Cr on Ti's site in anatase TiO2 (I41/amd) (charge +2, spin 1, about Cs symmetry, nucleus: Cr with 6 O at 1.62 to 2.06 Å, part of the defect and with the most spin) was studied in r2SCAN on HSE06 geometries (remark: not checked against measurements; a lower, rearranged state exists; the ground state is unsure), where its ⁵³Cr quadrupole coupling constant equals -14.4 MHz.